Simulation summary

Sc4Rh2AuCu (space group R-3m) / PET-MAD-S 1.6 (machine-learned potential) / Voigt–Reuss–Hill shear modulus: 43.14 GPa / Hill Young's modulus EH: 115.2 GPa / elastic modulus C11: 173.2 GPa / elastic modulus C12: 90.19 GPa / elastic modulus C13: 86.59 GPa / elastic modulus C33: 173.7 GPa
Ag2BaPd (space group No. 166) / PET-MAD-S 1.6 (machine-learned potential) / Voigt–Reuss–Hill shear modulus: 18.58 GPa / Hill Young's modulus EH: 49.60 GPa / elastic modulus C11: 115.5 GPa / elastic modulus C12: 50.93 GPa / elastic modulus C13: 15.21 GPa / elastic modulus C33: 77.55 GPa
Co3IrIn8 (space group P422) / MACE-MPA-0 (machine-learned potential) / Voigt–Reuss–Hill shear modulus: 41.04 GPa / Hill Young's modulus EH: 103.1 GPa / highest phonon frequency at q = 0 for the cell used in the calculation: 189.9 cm-1 / mixing energy relative to IrIn2 and CoIn2 in the I4/mcm structure: -3.797 meV atom⁻¹ / VRH Poisson's ratio: 0.256 / longitudinal wave velocity of the polycrystalline aggregate: 3.691 km s⁻¹
Co2NiTa (space group No. 166) / EAM (force field) / Voigt–Reuss–Hill shear modulus: 79.11 GPa / Hill Young's modulus EH: 211.9 GPa / elastic modulus C11: 344.6 GPa / elastic modulus C12: 178.3 GPa / elastic modulus C13: 146.7 GPa / elastic modulus C33: 344.4 GPa
Ga3InN2Sb2 (space group No. 8) / MACE-MPA-0 (machine-learned potential) / Voigt–Reuss–Hill shear modulus: 18.07 GPa / Hill Young's modulus EH: 49.19 GPa / VRH Poisson's ratio: 0.361 / longitudinal wave velocity of the polycrystalline aggregate: 3.696 km s⁻¹ / polycrystalline transverse sound velocity: 1.724 km s⁻¹ / Debye temperature from elastic constants: 211.7 K
Al4Ga6N12ScY (space group No. 5) / MACE-MPA-0 (machine-learned potential) / Voigt–Reuss–Hill shear modulus: 75.30 GPa / Hill Young's modulus EH: 195.3 GPa / highest phonon frequency at q = 0 for the cell used in the calculation: 697.1 cm-1 / mixing energy relative to YGa3Al2N6 and ScGa3Al2N6 in the C222 structure: 1.588 meV atom⁻¹ / VRH Poisson's ratio: 0.297 / longitudinal wave velocity of the polycrystalline aggregate: 7.390 km s⁻¹
S4Se3Zn7 (space group No. 160) / DFT (PBEsol) / Voigt–Reuss–Hill shear modulus: 31.54 GPa / Hill Young's modulus EH: 82.57 GPa / elastic modulus C11: 116.9 GPa / elastic modulus C12: 54.54 GPa
CoCu3 (space group P-6m2) / MACE-MPA-0 (machine-learned potential) / Voigt–Reuss–Hill shear modulus: 49.92 GPa / Hill Young's modulus EH: 134.2 GPa / elastic modulus C11: 225.8 GPa / elastic modulus C12: 138.4 GPa / elastic modulus C13: 79.72 GPa / elastic modulus C33: 250.1 GPa